First-principles data

When MgZrZnAl [Pmmm] is calculated with r2SCAN, the mean Bader basin volume (Mg) is 6.2 Å³, the mean Bader basin volume (Zr) is 18.6 Å³, the mean Bader basin volume (Zn) is 23.4 Å³ and the mean Bader basin volume (Al) is 23.9 Å³. When Ga3AuNb12 [Pmmm] is calculated with r2SCAN, the mean Bader basin volume (Nb) is 16.8 Å³, the mean Bader basin volume (Au) is 22.3 Å³ and the mean Bader basin volume (Ga) is 17.7 Å³. When RhFeZrSi2 [I-4m2] is calculated with r2SCAN, the mean Bader basin volume (Zr) is 14.2 Å³, the mean Bader basin volume (Fe) is 12.3 Å³, the mean Bader basin volume (Rh) is 18.6 Å³ and the mean Bader basin volume (Si) is 14.3 Å³. When SnErGe [Cmcm] is calculated with r2SCAN, the mean Bader basin volume (Er) is 16.9 Å³, the mean Bader basin volume (Sn) is 27.2 Å³ and the mean Bader basin volume (Ge) is 25.1 Å³. We ran r2SCAN on Fe2Cr21C6 [Fm-3m] and found that its mean Bader basin volume (Cr) is 10.1 Å³, its mean Bader basin volume (Fe) is 12.3 Å³ and its mean Bader basin volume (C) is 9.5 Å³. We ran r2SCAN on perovskite TaKO3 and found that its mean Bader basin volume (K) is 15.4 Å³, its mean Bader basin volume (Ta) is 9.0 Å³ and its mean Bader basin volume (O) is 13.0 Å³. When Y2Co2SiC [Immm] is calculated with r2SCAN, the mean Bader basin volume (Y) is 15.7 Å³, the mean Bader basin volume (Co) is 17.1 Å³, the mean Bader basin volume (Si) is 19.9 Å³ and the mean Bader basin volume (C) is 13.7 Å³. When Ni2Gd3 [C2/m] is calculated with r2SCAN, the mean Bader basin volume (Gd) is 23.2 Å³ and the mean Bader basin volume (Ni) is 22.9 Å³. We ran r2SCAN+U+rVV10 on NbMnCl6 [C2/c] and found that its mean Bader basin volume (Mn) is 11.1 Å³, its mean Bader basin volume (Nb) is 12.1 Å³ and its mean Bader basin volume (Cl) is 29.2 Å³. We ran r2SCAN+rVV10 on C13H8BrNOS [P21] and found that its mean Bader basin volume (C) is 10.5 Å³, its mean Bader basin volume (H) is 6.1 Å³, its mean Bader basin volume (O) is 17.8 Å³, its mean Bader basin volume (N) is 16.4 Å³, its mean Bader basin volume (S) is 14.5 Å³ and its mean Bader basin volume (Br) is 36.5 Å³. When InPt7Pd4 [P-1] is calculated with r2SCAN, the mean Bader basin volume (Pd) is 14.4 Å³, the mean Bader basin volume (Pt) is 16.6 Å³ and the mean Bader basin volume (In) is 12.6 Å³. When LiNa2AsBr6 [R3] is calculated with r2SCAN+rVV10, the mean Bader basin volume (Na) is 9.2 Å³, the mean Bader basin volume (Li) is 3.9 Å³, the mean Bader basin volume (As) is 15.9 Å³ and the mean Bader basin volume (Br) is 39.4 Å³. We ran r2SCAN on Ag6Zn2Ga [C2/c] and found that its mean Bader basin volume (Ag) is 17.7 Å³, its mean Bader basin volume (Zn) is 13.6 Å³ and its mean Bader basin volume (Ga) is 15.3 Å³. We ran r2SCAN on NbEu2Li3N4 [C2/c] and found that its mean Bader basin volume (Li) is 3.2 Å³, its mean Bader basin volume (Eu) is 19.7 Å³, its mean Bader basin volume (Nb) is 12.0 Å³ and its mean Bader basin volume (N) is 19.2 Å³. When Mg2NiPd [P4/mmm] is calculated with r2SCAN, the mean Bader basin volume (Mg) is 5.5 Å³, the mean Bader basin volume (Ni) is 21.7 Å³ and the mean Bader basin volume (Pd) is 26.4 Å³. We ran r2SCAN on Pd3IrY2Ge4 [P4mm] and found that its mean Bader basin volume (Y) is 15.9 Å³, its mean Bader basin volume (Ir) is 23.6 Å³, its mean Bader basin volume (Pd) is 20.1 Å³ and its mean Bader basin volume (Ge) is 16.6 Å³. We ran r2SCAN+rVV10 on C6H16GaNO [P21] and found that its mean Bader basin volume (N) is 10.5 Å³, its mean Bader basin volume (H) is 6.8 Å³, its mean Bader basin volume (Ga) is 11.9 Å³, its mean Bader basin volume (C) is 10.0 Å³ and its mean Bader basin volume (O) is 14.9 Å³. When NiCu3 [Pnma] is calculated with r2SCAN, the mean Bader basin volume (Ni) is 11.3 Å³ and the mean Bader basin volume (Cu) is 11.1 Å³. We ran r2SCAN+U on VIn3O6 [R-3] and found that its mean Bader basin volume (In) is 12.3 Å³, its mean Bader basin volume (V) is 7.9 Å³ and its mean Bader basin volume (O) is 13.2 Å³. We ran r2SCAN+U on PuAg2Cs3Br9 [P-3m1] and found that its mean Bader basin volume (Cs) is 41.0 Å³, its mean Bader basin volume (Ag) is 19.0 Å³, its mean Bader basin volume (Pu) is 20.3 Å³ and its mean Bader basin volume (Br) is 38.8 Å³. When VSrCsBr6 [P312] is calculated with r2SCAN+U+rVV10, the mean Bader basin volume (Cs) is 39.8 Å³, the mean Bader basin volume (Sr) is 19.7 Å³, the mean Bader basin volume (V) is 10.4 Å³ and the mean Bader basin volume (Br) is 41.1 Å³. When NpU2Na3S6 [C2/m] is calculated with r2SCAN, the mean Bader basin volume (Na) is 9.5 Å³, the mean Bader basin volume (U) is 21.3 Å³, the mean Bader basin volume (Np) is 21.2 Å³ and the mean Bader basin volume (S) is 32.4 Å³. When Sc2CoP [Amm2] is calculated with r2SCAN, the mean Bader basin volume (Sc) is 11.3 Å³, the mean Bader basin volume (Co) is 21.2 Å³ and the mean Bader basin volume (P) is 23.1 Å³. We ran r2SCAN on TaTiLaO6 [Pna21] and found that its mean Bader basin volume (La) is 17.8 Å³, its mean Bader basin volume (Ti) is 7.0 Å³, its mean Bader basin volume (Ta) is 9.1 Å³ and its mean Bader basin volume (O) is 13.2 Å³. When BiZr2Sb [P63/mmc] is calculated with r2SCAN+rVV10, the mean Bader basin volume (Zr) is 16.7 Å³, the mean Bader basin volume (Bi) is 35.6 Å³ and the mean Bader basin volume (Sb) is 33.1 Å³. When InAu8Cu2 [C2/m] is calculated with r2SCAN, the mean Bader basin volume (Cu) is 11.2 Å³, the mean Bader basin volume (Au) is 18.5 Å³ and the mean Bader basin volume (In) is 15.1 Å³. We ran r2SCAN on SrCaAg3 [Cmcm] and found that its mean Bader basin volume (Sr) is 20.6 Å³, its mean Bader basin volume (Ca) is 16.4 Å³ and its mean Bader basin volume (Ag) is 32.3 Å³. We ran r2SCAN+U on CuFeP2O8 [P1] and found that its mean Bader basin volume (Cu) is 9.5 Å³, its mean Bader basin volume (Fe) is 7.4 Å³, its mean Bader basin volume (P) is 2.8 Å³ and its mean Bader basin volume (O) is 14.7 Å³. When H2O [C2221] is calculated with r2SCAN+rVV10, the mean Bader basin volume (H) is 1.5 Å³ and the mean Bader basin volume (O) is 18.6 Å³. When ZnCa2O3 [Cmc21] is calculated with r2SCAN, the mean Bader basin volume (Ca) is 12.7 Å³, the mean Bader basin volume (Zn) is 11.3 Å³ and the mean Bader basin volume (O) is 17.1 Å³. When LaRbCl4 [Pnma] is calculated with r2SCAN+rVV10, the mean Bader basin volume (Rb) is 26.7 Å³, the mean Bader basin volume (La) is 19.8 Å³ and the mean Bader basin volume (Cl) is 29.3 Å³. When C4H4N4O2Zn [P21/c] is calculated with r2SCAN+rVV10, the mean Bader basin volume (Zn) is 10.9 Å³, the mean Bader basin volume (C) is 6.9 Å³, the mean Bader basin volume (O) is 15.5 Å³, the mean Bader basin volume (N) is 13.4 Å³ and the mean Bader basin volume (H) is 5.9 Å³.